Simulation summary

When In$_{2}$AuPd$_{2}$ in P4/mbm is calculated with WC (remark: doubtful: it includes the strain energy of another functional's geometry), the formation energy is -0.37 eV/atom. We ran GW (G0W0@r2SCAN) on GaAl$_{3}$InSb$_{5}$ in Cm (remark: doubtful) and found that its extinction coefficient at 589 nm is 0.210. We ran vdW-DF on IrNaRb$_{2}$Br$_{6}$ in P-3m1 and found that its electron effective mass is 1.06 m_e. We ran HSE06 on MgSrGe in Pnma (remark: doubtful: it includes the strain energy of another functional's geometry) and found that its formation energy is -0.59 eV/atom. When RuWB$_{4}$ in P-6m2 is calculated with HSE06 (remark: doubtful: it includes the strain energy of another functional's geometry), the formation energy is -0.33 eV/atom. When a (0 0 1)-oriented surface of AuRh$_{2}$Mg$_{8}$ in C2/m (12.4 Å film) is calculated with BEEF-vdW (remark: doubtful), the density of states within about 0.2 eV of the Fermi level is 0.369 states/eV per atom. We ran PBEsol on a (10-10)-oriented surface of HgCdS$_{2}$ in R-3m (7.1 Å film) and found that its electron affinity is 4.69 eV. We ran HSE06 on Pt4Co3NiGa4 in P-1 (remark: doubtful: it includes the strain energy of another functional's geometry) and found that its formation energy is -0.60 eV/atom. We ran PBEsol+D3 on PbSnCd$_{2}$P$_{4}$ in I-4 and found that its formation energy is -0.02 eV/atom. We ran r2SCAN+SOC on Al$_{2}$ZnPt$_{3}$Zr$_{3}$ in Amm2 and found that its theoretical band gap is 0.00 eV. When AlAg$_{2}$Mn$_{2}$S$_{6}$ in C2/m is calculated with r2SCAN, the density of states within about 0.4 eV of the Fermi level is 0.367 states/eV per atom, the spin polarisation near the Fermi level is 39.44 % and the largest spin moment on one atom is 3.367 μB. We ran PBEsol on neutral antisite Nb on the Ge sublattice in CrSi2-type niobium digermanide (27-atom cell) and found that its density of states within about 0.4 eV of the Fermi level is 0.392 states/eV per atom.